[r2SCAN with semicore states] amorphous InGaZnO4 (cooled at 270 K/ps), O atom (bonded to 1 In, 1 Ga and 1 Zn at 1.85 to 2.15 Å), defect-free, quenched sample 5 (remark: such values missed their lab check; a learned potential made the glass): C_Q (e²qQ/h) of ¹⁷O = 4.51 MHz